Compound & Space group & Method & Average volume per atom [Å3/atom] \\
\hline
TaSbO & #14 & r²SCAN & 18 \\
RhPtCu4 & #123 & HISS & 13 \\
Pd2PtAl & #123 & LAK & 15 \\
Au2SnSTe2 & #156 & optB88-vdW & 24 \\